First-principles data

ωB97M-V//ωB97X-D3(BJ) run on the gas-phase dissociative electron attachment e⁻ + NHBr2 → NBr2 + H⁻ (remark: not checked against measurements) finished: E_th (thermochemical, 0 K) = 2.77 eV
r²SCAN-D4//ωB97X-D3(BJ) run on gas-phase dissociative ionization e⁻ + SiCl(OMe)2 → Si(OMe)2 + Cl⁺ + 2 e⁻ (remark: not checked against measurements) finished: E_th (thermochemical, 0 K) = 16.07 eV
PBE0-D3(BJ)//ωB97X-D3(BJ) run on gas-phase EI fragmentation pathway Ga(SiCl3)Cl2 + e⁻ → Ga(SiCl3)Cl + Cl⁺ + 2e⁻ (remark: not checked against measurements) finished: E_th (thermochemical, 0 K) = 17.10 eV
ωB97M-V//ωB97X-D3(BJ) run on gas-phase DEA reaction ReO2F + e⁻ → ReO2 + F⁻ (remark: not checked against measurements) finished: E_th (thermochemical, 0 K) = 2.73 eV
B2GP-PLYP-D3(BJ)//ωB97X-D3(BJ) run on gas-phase ion-pair formation e⁻ + Ir(C5Me5)(cod) → Ir(cod)⁺ + C5Me5⁻ + e⁻, cod: 1,5-cyclooctadiene (remark: not checked against measurements) finished: E_th (thermochemical, 0 K) = 9.93 eV
PBE0-D3(BJ)//ωB97X-D3(BJ) run on gas-phase dissociative electron attachment e⁻ + TeMe(SH) → Te(SH) + CH3⁻ (remark: not checked against measurements) finished: E_th (thermochemical, 0 K) = 2.22 eV
CCSD(T)//ωB97X-D3(BJ) run on formation of the SbBr2⁺/Cl⁻ ion pair in electron collisions with free SbClBr2 molecules (remark: not checked against measurements) finished: E_th (thermochemical, 0 K) = 7.83 eV
B2GP-PLYP-D3(BJ)//ωB97X-D3(BJ) run on gas-phase dissociative ionization e⁻ + InCl2(dmae) → InCl(dmae)⁺ + Cl + 2 e⁻, dmae: 2-dimethylaminoethoxo (remark: not checked against measurements) finished: E_th (thermochemical, 0 K) = 10.50 eV
ωB97M-V//ωB97X-D3(BJ) run on gas-phase dissociative electron attachment e⁻ + Zn(OSiMe3)2 → Zn(OSiMe3)⁻ + OSiMe3 (remark: not checked against measurements) finished: E_th (thermochemical, 0 K) = 2.45 eV
PBE0-D3(BJ)//ωB97X-D3(BJ) run on gas-phase dissociative ionization e⁻ + InMe(NCO) → In(NCO)⁺ + CH3 + 2 e⁻ (remark: not checked against measurements) finished: E_th (thermochemical, 0 K) = 9.98 eV
ωB97M-V//ωB97X-D3(BJ) run on gas-phase dissociative ionization e⁻ + BCl2(OEt) → BCl(OEt) + Cl⁺ + 2 e⁻ (remark: not checked against measurements) finished: E_th (thermochemical, 0 K) = 18.23 eV
CCSD(T)//ωB97X-D3(BJ) run on formation of the NHBr⁺/H⁻ ion pair in electron collisions with free NH2Br molecules (remark: not checked against measurements; a ground state's spin is unsure) finished: E_th (thermochemical, 0 K) = 13.44 eV
CCSD(T)//ωB97X-D3(BJ) run on the gas-phase dissociative ionization e⁻ + Fe(NO) → Fe + NO⁺ + 2 e⁻ (remark: not checked against measurements; a ground state's spin is unsure) finished: E_th (thermochemical, 0 K) = 10.05 eV
B2GP-PLYP-D3(BJ)//ωB97X-D3(BJ) run on gas-phase dissociative electron attachment e⁻ + GePhCl3 → GePhCl2⁻ + Cl (remark: not checked against measurements) finished: E_th (thermochemical, 0 K) = 0.95 eV
PBE0-D3(BJ)//ωB97X-D3(BJ) run on gas-phase ion-pair formation e⁻ + Zr(SMe)4 → Zr(SMe)3⁺ (rearranged) + SMe⁻ + e⁻ (remark: not checked against measurements) finished: E_th (thermochemical, 0 K) = 8.16 eV
PBE0-D3(BJ)//ωB97X-D3(BJ) run on gas-phase dissociative electron attachment e⁻ + W(NtBu)2(NMe2)2 → W(NtBu)2(NMe2) + NMe2⁻ (remark: not checked against measurements) finished: E_th (thermochemical, 0 K) = 3.22 eV